Simulation summary

AgBiVO$_5$ [P$\bar{1}$, triclinic] | r²SCAN | bulk modulus B 58 GPa
AlCrIrO$_6$ [P4$_2$nm, tetragonal] | r2SCAN+U | Al 3p orbital occupancy per atom 0.6 | aluminum 3p band centre (filled states only, valence band top at zero) -5.25 eV | Cr 3d orbital occupancy per atom 4.0 | chromium 3d band centre (filled states only, valence band top at zero) -2.83 eV | Ir 5d orbital occupancy per atom 6.3 | iridium 5d band centre (filled states only, valence band top at zero) -4.21 eV